Task: estimate the transition-state theory on ωB97M-V//r²SCAN+rVV10 result for bis(1-dimethylamino-2-propoxo)copper adsorbed on amorphous Si3N4 with 4.3 NH2 and 4.3 NH per nm² (2.33 nm² cell) (remark: not checked against measurements; one patch of a glass that a learned potential made; the slab has a lower form).
Answer: E_a(molecular desorption, 250 °C) in the Arrhenius rate law 1.33 eV, log10(k_des/s⁻¹) for molecular desorption at 150 °C 2.7, log10(k_des/s⁻¹) for molecular desorption at 250 °C 5.7, log10(k_des/s⁻¹) for molecular desorption at 350 °C 7.8 and log10(k_des/s⁻¹) for molecular desorption at 450 °C 9.2

Q: What does transition-state theory on ωB97M-V//r²SCAN+rVV10 give for RuO4 adsorbed on (101)-oriented α-cristobalite SiO2 capped with 4.9 Cl atoms per nm² of surface (surface cell area 1.63 nm²) (remark: not checked against measurements)?
A: The E_a(molecular desorption, 250 °C) in the Arrhenius rate law is 0.28 eV, the log10(k_des/s⁻¹) for molecular desorption at 150 °C is 11.7, the log10(k_des/s⁻¹) for molecular desorption at 250 °C is 12.4, the log10(k_des/s⁻¹) for molecular desorption at 350 °C is 12.8 and the log10(k_des/s⁻¹) for molecular desorption at 450 °C is 13.1.

Q: What does r²SCAN+rVV10 give for the reaction Ru(dmbd)(CO)2* + H2 → RuH(CO)2(dmbd·H)* on Ru(dmbd)(CO)2* on a-HfO2 (6.7 OH per nm²), formed via Ru(dmbd)(CO)3 → Ru(dmbd)(CO)2* + CO (surface cell area 1.19 nm²) (remark: one patch of a glass that a learned potential made; the precursor's own reaction is doubtful)?
A: The lower bound on the imaginary frequency of the transition state is 1105 1/cm.

Q: What does optB88-vdW//r²SCAN+rVV10 give for the reaction HfCp(OMe)3 → C8H13HfO3* + H* (by C-H scission; HfCp(OMe)3 = (cyclopentadienyl)trimethoxohafnium) at a full inhibitor layer of butanethiol (bound by BuSH → C4H9S* + ½ H2; 6.1 per nm²), less one molecule per cell, on W(110) (clean surface) (surface cell area 1.48 nm²) (remark: not checked against measurements; an unconfirmed saddle; the inhibitors move aside, over an unknown barrier; the reference layer relaxed to a lower form)?
A: The apparent barrier (transition state vs. separated reactants) is 1.45 eV, the activation energy E_a referenced to the adsorbed state is 2.41 eV and the ΔE_TS, inhibited minus uninhibited surface, each at its best site is 3.89 eV.

Task: estimate the rev-vdW-DF2//r²SCAN+rVV10 result for H2 adsorbed on a full inhibitor layer of butanal (bound by butanal → C4H7O* + ½ H2; 5.6 per nm²) on clean TiN (100) facet (surface cell area 1.78 nm²) (remark: r2SCAN+rVV10 missed its lab check on layers' densities and losses).
Answer: molecular adsorption energy (negative if bound) -0.05 eV

Task: estimate the r²SCAN+rVV10 result for the reaction AlHMe2 → AlMe2* + H* (AlHMe2 = hydridodimethylaluminium) at a full inhibitor layer of aniline (bound by aniline → C6H6N* + ½ H2; 5.4 per nm²), less one molecule per cell, on bare Cu(111) (1.48 nm² cell) (remark: not checked against measurements).
Answer: reaction energy before product desorption, relative to the separated reactants -1.31 eV

Q: What does optB88-vdW//r²SCAN+rVV10 give for the reaction MoF6 → MoF5* + F* at a full inhibitor layer of butanal (bound by butanal → C4H7O* + ½ H2; 5.9 per nm²), less one molecule per cell, on Mo(110) (clean surface) (surface cell area 1.54 nm²) (remark: not checked against measurements; other bonds change too; the inhibitors move aside, over an unknown barrier; the top may be a constrained point on the way into the layer)?
A: The apparent barrier (transition state vs. separated reactants) is -1.24 eV and the ΔE_TS, inhibited minus uninhibited surface, each at its best site is 1.51 eV.

Task: estimate the optB88-vdW//r²SCAN+rVV10 result for tris(acetylacetonato)iridium adsorbed on a full inhibitor layer of (dimethylamino)trimethylsilane (bound by SiMe3(NMe2) → SiC5H14N* + ½ H2; 1.9 per nm²) on Ru(0001) (clean surface) (surface cell area 1.57 nm²) (remark: not checked against measurements).
Answer: molecular adsorption energy (negative if bound) -1.06 eV